Simulation summary

We ran LAK ΔSCF on r²SCAN geometries on a metal with a share of the trapped electrons at an O vacancy (charge 0) in amorphous InGaZnO4 (cooled at 3 K/ps) (remark: not checked against measurements; a learned potential made the glass; some sites may ionize in a larger cell; some sites include a lasting rearrangement of the glass) and found that its avg. ΔBE(Zn 2p) (11 Zn sites, vs. mean Zn BE of the defect-free film) is -0.11 eV, its ΔE_B(Zn 2p) relative to the Zn average in the defect-free film (minimum of 11 Zn sites) is -0.48 eV, its maximum ΔE_B(Zn 2p) over 11 Zn-occupied sites, referenced to the mean for Zn in the defect-free film is 0.22 eV and its 1-sigma scatter of the Zn 2p core-electron binding energy shift (ΔCEBE) across 11 sites where the atom concerned is zinc is 0.26 eV.
When a Zn atom (neighbours O at 1.88, 1.98 and 2.01 Å; H at 1.61 Å; nearest metal Zn at 3.15 Å; 1.61 Å from the defect) at an O vacancy holding one H (charge +1; as H on metal; the missing O was bonded to 1 Ga and 3 Zn; nearest metals Zn at 1.7 Å, Zn at 1.8 Å, Zn at 2.6 Å, Ga at 3.2 Å and Ga at 3.2 Å) in Ga-Zn-O in the amorphous phase (Ga:Zn at. ratio 1:1) is calculated with r²SCAN ΔSCF (remark: not checked against measurements; a learned potential made the glass; includes a lasting rearrangement of the glass; without the cell's charged background, about 0.2 eV higher per unit of positive charge), the core-electron binding energy shift ΔCEBE of Zn 2p from the Zn mean in the defect-free film is 0.11 eV.
We ran r²SCAN ΔSCF on a Zn atom (with a share of the trapped electrons; neighbours O at 1.92 and 1.97 Å; nearest metal Zn at 2.39 Å; 1.49 Å from the defect) at an O vacancy (charge 0; the missing O was bonded to 4 Zn; nearest metals Zn at 1.5 Å, Zn at 1.8 Å, Zn at 1.9 Å, Zn at 2.8 Å and Zn at 3.3 Å) in non-crystalline In–Ga–Zn oxide with [In]:[Ga]:[Zn] = 1:1:4 (remark: not checked against measurements; a learned potential made the glass) and found that its core-electron binding energy shift ΔCEBE of Zn 2p from the Zn mean in the defect-free film is 0.66 eV.
When Zr on Zn's site in wurtzite ZnO (P63mc) (charge +2, atom: Zn with 4 O at 1.93 to 2.08 Å, 3.3 Å from the defect) is calculated with r²SCAN ΔSCF (remark: such values missed their lab check, which had only other elements), the Zn 2p core-electron binding energy shift (ΔCEBE) relative to the pristine lattice is 1.04 eV, the initial-state term of ΔE_B(Zn 2p) (defective minus perfect crystal) is 1.08 eV and the core-hole screening component of the zinc 2p XPS chemical shift vs. the defect-free crystal is -0.04 eV.
When a Zn atom (neighbours O at 1.91, 1.99 and 2.03 Å; H at 1.72 Å; nearest metal Ga at 3.12 Å; 1.72 Å from the defect) at an O vacancy holding one H (charge +1; as H on metal; the missing O was bonded to 1 In and 2 Ga; nearest metals Zn at 2.0 Å, In at 2.3 Å, Ga at 2.7 Å, Ga at 3.1 Å and Ga at 3.4 Å) in non-crystalline In–Ga–Zn oxide with [In]:[Ga]:[Zn] = 1:4:1 is calculated with HSE06 ΔSCF on r²SCAN geometries (remark: not checked against measurements; a learned potential made the glass; includes a lasting rearrangement of the glass; without the cell's charged background, about 0.2 eV higher per unit of positive charge), the core-electron binding energy shift ΔCEBE of Zn 2p from the Zn mean in the defect-free film is 0.16 eV.
When a Zn atom (neighbours O at 1.91, 1.94 and 2.18 Å; H at 1.61 Å; nearest metal Ga at 3.14 Å; 1.61 Å from the defect) at interstitial H (charge -1; as H on metal; nearest metals Zn at 1.6 Å, In at 1.9 Å, Ga at 2.8 Å, In at 2.9 Å and In at 2.9 Å) in amorphous In-Ga-Zn oxide (In:Ga:Zn = 1:2:1) is calculated with HSE06 ΔSCF on r²SCAN geometries (remark: not checked against measurements; a learned potential made the glass; usually not the lowest form at this charge; without the cell's charged background, about 0.2 eV higher per unit of positive charge), the core-electron binding energy shift ΔCEBE of Zn 2p from the Zn mean in the defect-free film is -0.12 eV.
When a Zn atom (bonded to 3 O at 1.84 to 2.00 Å; 0.5 Å into the amorphous InGaZnO4 from the interface) in a stack of a-HfO2 on a-InGaZnO4 is calculated with r²SCAN ΔSCF on HSE06 geometries (remark: atoms' shifts narrowly missed their lab check; one small model of the interface), the zinc 2p binding energy minus its average over the interior of the amorphous InGaZnO4 layer is -0.39 eV.
We ran LAK ΔSCF on r²SCAN geometries on a Zn atom (neighbours O at 1.89, 1.92 and 1.92 Å; nearest metal Zn at 3.06 Å; 2.65 Å from the defect) at an O vacancy (charge +2; the missing O was bonded to 1 In and 3 Zn; nearest metals In at 2.3 Å, Zn at 2.4 Å, Zn at 2.5 Å, Zn at 2.7 Å and Zn at 3.3 Å) in In-Zn-O in the amorphous phase (In:Zn at. ratio 1:2) (remark: not checked against measurements; a learned potential made the glass; without the cell's charged background, about 0.2 eV higher per unit of positive charge) and found that its core-electron binding energy shift ΔCEBE of Zn 2p from the Zn mean in the defect-free film is 0.63 eV.
We ran HSE06 ΔSCF on r²SCAN geometries on a Zn atom (with a share of the trapped electrons; neighbours O at 1.98, 2.06 and 2.07 Å; nearest metal Zn at 2.61 Å; 1.7 Å from the defect) at an O vacancy (charge 0; the missing O was bonded to 1 In and 3 Zn; nearest metals Zn at 1.7 Å, Zn at 1.8 Å, In at 2.0 Å, Zn at 2.4 Å and In at 3.3 Å) in In-Zn-O in the amorphous phase (In:Zn at. ratio 1:3) (remark: not checked against measurements; a learned potential made the glass) and found that its core-electron binding energy shift ΔCEBE of Zn 2p from the Zn mean in the defect-free film is 0.16 eV.
We ran PBEsol ΔSCF on HSE06 geometries on a Zn atom (bonded to 4 O at 1.92 to 2.07 Å; 2.4 Å from the defect's centre; 6.1 Å into the amorphous InGaZnO4 from the interface) at an O vacancy with added H (charge +3; 6.3 Å into the amorphous InGaZnO4 from the interface) in a stack of a-SiO2 on a-InGaZnO4 (remark: atoms' shifts narrowly missed their lab check; one small model of the interface; includes a wider rearrangement of the stack; atoms move off their sites; the passivant doesn't stay bonded at the defect) and found that its Zn 2p core-level shift with respect to the mean binding energy in the interior of a-InGaZnO4 without the defect is 0.54 eV, its initial-state term of the Zn 2p XPS chemical shift, measured from the mean peak position within the amorphous InGaZnO4 layer of the model without the defect is 0.77 eV and its total minus initial-state Zn 2p BE shift, both measured from the mean line inside the amorphous InGaZnO4 with the defect absent is -0.23 eV.
We ran HSE06 ΔSCF on r²SCAN geometries on a Zn atom (with a share of the trapped electrons; neighbours O at 1.92, 1.98 and 2.07 Å; nearest metal In at 2.62 Å; 4.04 Å from the defect) at interstitial H (charge -1; as a hydroxyl; nearest metals Zn at 2.4 Å, Zn at 2.4 Å, Zn at 2.6 Å, In at 2.9 Å and In at 3.0 Å) in non-crystalline In–Ga–Zn oxide with [In]:[Ga]:[Zn] = 2:1:2 (remark: not checked against measurements; a learned potential made the glass; it may ionize in a larger cell; metals trap two of the electrons, and in HSE06 such forms are almost never as stable as charge +1; includes a lasting rearrangement of the glass; without the cell's charged background, about 0.2 eV higher per unit of positive charge) and found that its core-electron binding energy shift ΔCEBE of Zn 2p from the Zn mean in the defect-free film is -0.88 eV.
When a Zn atom (with a share of the trapped electrons; neighbours O at 1.98, 2.02 and 2.09 Å; nearest metal In at 2.64 Å; 2.36 Å from the defect) at interstitial H (charge -1; as a hydroxyl; nearest metals Zn at 2.4 Å, Zn at 2.5 Å, In at 2.5 Å, In at 2.9 Å and In at 3.3 Å) in non-crystalline In–Ga–Zn oxide with [In]:[Ga]:[Zn] = 5:1:3 is calculated with r²SCAN ΔSCF (remark: not checked against measurements; a learned potential made the glass; it may ionize in a larger cell; metals trap two of the electrons, and in HSE06 such forms are almost never as stable as charge +1; includes a lasting rearrangement of the glass; without the cell's charged background, about 0.2 eV higher per unit of positive charge), the core-electron binding energy shift ΔCEBE of Zn 2p from the Zn mean in the defect-free film is -0.04 eV.
We ran LAK ΔSCF on r²SCAN geometries on a Zn atom (neighbours O at 1.94, 1.95, 1.95 and 2.06 Å; nearest metal Ga at 3.10 Å; 2.58 Å from the defect) at interstitial H (charge +1; as a hydroxyl; nearest metals Zn at 2.5 Å, In at 2.5 Å, Ga at 2.5 Å, Zn at 2.6 Å and In at 2.7 Å) in non-crystalline In–Ga–Zn oxide with [In]:[Ga]:[Zn] = 1:3:2 (remark: not checked against measurements; a learned potential made the glass; without the cell's charged background, about 0.2 eV higher per unit of positive charge) and found that its core-electron binding energy shift ΔCEBE of Zn 2p from the Zn mean in the defect-free film is 0.14 eV.
We ran LAK ΔSCF on r²SCAN geometries on a Zn atom (with a share of the trapped electrons; neighbours O at 1.93, 2.01 and 2.04 Å; nearest metal Zn at 2.47 Å; 2.51 Å from the defect) at interstitial H (charge -1; as a hydroxyl; nearest metals Ga at 2.3 Å, Zn at 2.4 Å, Zn at 2.5 Å, Ga at 2.6 Å and In at 2.8 Å) in non-crystalline In–Ga–Zn oxide with [In]:[Ga]:[Zn] = 1:1:2 (remark: not checked against measurements; a learned potential made the glass; metals trap two of the electrons, and in HSE06 such forms are almost never as stable as charge +1; includes a lasting rearrangement of the glass; without the cell's charged background, about 0.2 eV higher per unit of positive charge) and found that its core-electron binding energy shift ΔCEBE of Zn 2p from the Zn mean in the defect-free film is -0.06 eV.
When the nearest metal to an H on metal at interstitial H (charge -1) in amorphous In-Ga-Zn oxide (In:Ga:Zn = 3:1:1) is calculated with LAK ΔSCF on r²SCAN geometries (remark: not checked against measurements; a learned potential made the glass; without the cell's charged background, about 0.2 eV higher per unit of positive charge; some sites include a lasting rearrangement of the glass; most sites probably have a lower form), the avg. ΔBE(Zn 2p) (4 Zn sites, vs. mean Zn BE of the defect-free film) is 0.08 eV, the ΔE_B(Zn 2p) relative to the Zn average in the defect-free film (minimum of 4 Zn sites) is -0.21 eV and the maximum ΔE_B(Zn 2p) over 4 Zn-occupied sites, referenced to the mean for Zn in the defect-free film is 0.41 eV.
We ran HSE06 ΔSCF on r²SCAN geometries on a Zn atom (neighbours O at 1.94, 2.04 and 2.06 Å; H at 1.65 Å; nearest metal Zn at 2.82 Å; 1.65 Å from the defect) at an O vacancy holding one H (charge +1; as H on metal; the missing O was bonded to 2 In and 2 Zn; nearest metals Zn at 1.8 Å, Zn at 2.0 Å, In at 2.3 Å, In at 2.6 Å and Ga at 3.4 Å) in non-crystalline In–Ga–Zn oxide with [In]:[Ga]:[Zn] = 2:1:1 (remark: not checked against measurements; a learned potential made the glass; without the cell's charged background, about 0.2 eV higher per unit of positive charge) and found that its core-electron binding energy shift ΔCEBE of Zn 2p from the Zn mean in the defect-free film is 0.85 eV.